Simulation summary

Calculations on solute Si atoms in hexagonal TaN in P-6m2, No. 187 (element-rich limits at μ_i = μ_i(pure element) or where a vacancy formation energy reaches zero, other compounds neglected) with RPBE on r²SCAN geometries (remark: the same calculation in r2SCAN missed its lab check; this route is in doubt) yield an equilibrium activation energy for diffusion by the Ta vacancy mechanism, relative to its most stable site (Ta-rich limit) of 5.94 eV and an equilibrium activation energy Q for diffusion via Ta vacancies in the N-rich limit, measured from its lowest-energy site of 3.57 eV. Calculations on dissolved Si in TaC in Fm-3m (rich limits set by the pure elements or spontaneous vacancies, ignoring other compounds) with optB86b-vdW on r²SCAN geometries (remark: the same calculation in r2SCAN missed its lab check; this route is in doubt) yield an equilibrium activation energy for diffusion by the Ta vacancy mechanism, relative to its most stable site (Ta-rich limit) of 7.45 eV and an equilibrium activation energy Q for diffusion via Ta vacancies in the C-rich limit, measured from its lowest-energy site of 6.85 eV. With r²SCAN, we obtain for dissolved Al in Ta2N in P-31m (rich limits set by the pure elements or spontaneous vacancies, ignoring other compounds) (remark: this method missed its lab check) an equilibrium activation energy for diffusion by the Ta vacancy mechanism, relative to its most stable site (Ta-rich limit) of 5.96 eV and an equilibrium activation energy Q for diffusion via Ta vacancies in the N-rich limit, measured from its lowest-energy site of 4.42 eV. With r²SCAN, we obtain for solute Ag atoms in hexagonal TaSi2 in P6222, No. 180 (element-rich limits at μ_i = μ_i(pure element) or where a vacancy formation energy reaches zero, other compounds neglected) (remark: this method missed its lab check; this route is in doubt) an equilibrium activation energy for diffusion by the Ta vacancy mechanism, relative to its most stable site (Ta-rich limit) of 11.66 eV and an equilibrium activation energy Q for diffusion via Ta vacancies in the Si-rich limit, measured from its lowest-energy site of 8.22 eV. Calculations on solute Ag atoms in trigonal Ta2C in P-3m1, No. 164 (element-rich limits at μ_i = μ_i(pure element) or where a vacancy formation energy reaches zero, other compounds neglected) with PBEsol on r²SCAN geometries (remark: the same calculation in r2SCAN missed its lab check) yield an equilibrium activation energy for diffusion by the Ta vacancy mechanism, relative to its most stable site (Ta-rich limit) of 7.74 eV and an equilibrium activation energy Q for diffusion via Ta vacancies in the C-rich limit, measured from its lowest-energy site of 6.74 eV.